transition-state theory on optB88-vdW//r2SCAN+rVV10 gives (cyclopentadienyl)tris(dimethylamido)hafnium adsorbed on Ru(0001)-(2×2)-O (0.25 ML, hcp sites) (surface cell area 1.01 nm², p = 10 Pa) (remark: not checked against measurements; crowded by its periodic images; the adsorbed molecule has a nearly broken bond) a log₁₀ of the equilibrium fractional surface coverage of the undissociated molecule at 250 °C, reactions excluded of -0.4. transition-state theory on r2SCAN+rVV10 gives the reaction O-[C6H15Si]* + Hf(NMe2)4 → O-Hf(NMe2)3* + [C6H15Si]NMe2 (Hf(NMe2)4 = tetrakis(dimethylamido)hafnium) at a full inhibitor layer of butyl(dimethylamino)dimethylsilane (bound by SiMe2(nBu)(NMe2) + H* → SiC6H15* + C2H7N; 2.5 per nm²) on amorphous HfO<sub>2</sub> film surface with an areal OH density of 6.7/nm² (surface cell area 1.19 nm², p = 10 Pa) (remark: not checked against measurements; from a constrained structure, not a true saddle; one patch of a glass that a learned potential made; with estimated vibrations) a log10 of the frequency factor for reaction of the adsorbed molecule in s⁻¹ at 250 °C of 7.5 and a log10 of the rate constant from the adsorbed state in s⁻¹ at 250 °C of -33.5. transition-state theory on HSE06-D3(BJ)//r2SCAN+rVV10 gives the reaction O-[C10H23Si]* + Hf(NMe2)4 → O-Hf(NMe2)3* + [C10H23Si]NMe2 (Hf(NMe2)4 = tetrakis(dimethylamido)hafnium) at a full inhibitor layer of (dimethylamino)dimethyl(octyl)silane (bound by SiMe2(nOct)(NMe2) + H* → SiC10H23* + C2H7N; 2.8 per nm²) on amorphous SiO<sub>2</sub> film surface with an areal OH density of 4.1/nm² (surface cell area 1.45 nm², p = 10 Pa) (remark: not checked against measurements; one patch of a glass that a learned potential made; the slab has a lower form; with estimated vibrations) a lg(r<sub>net</sub> / s⁻¹) per site, competing pathways excluded, T = 150 °C of -31.9, a lg(r<sub>net</sub> / s⁻¹) per site, competing pathways excluded, T = 250 °C of -26.8 and a lg(r<sub>net</sub> / s⁻¹) per site, competing pathways excluded, T = 350 °C of -23.4. r2SCAN+rVV10 predicts that the reaction Ru(cymene)(chd) → Ru(chd)* + cymene* (Ru(cymene)(chd) = (1,3-cyclohexadiene)(p-cymene)ruthenium) at a full inhibitor layer of acetylacetone (enol) (bound by Hacac → C5H7O2* + ½ H2; 3.4 per nm²), less one molecule per cell, on clean TiN (100) facet (1.78 nm² periodic slab model) (remark: not checked against measurements; from a constrained structure, not a true saddle) has a TS energy relative to separated reactants of 4.43 eV and a transition-state destabilization by the inhibitor (positive if raised), inhibited minus uninhibited surface at their respective best sites of 4.61 eV. r2SCAN+rVV10 predicts that the reaction [C8H17S]* + HfCl4 → Cl* + [C8H17S]HfCl3 at a full inhibitor layer of 1-octanethiol (bound by OctSH → C8H17S* + ½ H2; 6.1 per nm²) on bare W(110) (1.48 nm² cell) (remark: not checked against measurements; the top may be a constrained point on the way into the layer) has a TS energy relative to separated reactants of 4.78 eV. r2SCAN+rVV10 gives the reaction [C2H3O2]* + HfCpCl3 → Cl* + [C2H3O2]Hf(C5H5)Cl2* (HfCpCl3 = trichloro(cyclopentadienyl)hafnium) at a full inhibitor layer of acetic acid (bound by AcOH → C2H3O2* + ½ H2; 6.7 per nm²) on clean Cu(111) (1.48 nm² periodic slab model) a Bader net atomic charge of the reacting Cu at the saddle point of 0.27 e, a Bader net atomic charge of the reacting O at the saddle point of -1.29 e, a Bader net atomic charge of the reacting Hf at the saddle point of 2.48 e and a Bader net atomic charge of the reacting Cl at the saddle point of -0.64 e.